FrPbSb (C2/m) | DFT-PBEsol | density of states within about 0.2 eV of the Fermi level: 0.177 states/eV per atom
MgNiP (P4/nmm) | DFT (r2SCAN) | density of states within about 0.2 eV of the Fermi level: 0.505 states/eV per atom